Computed values

With PBE+D3(BJ), we obtain for HfSnS<sub>3</sub>Se (space group P3m1) an a of 3.663 angstrom and a c-axis length of 11.71 angstrom.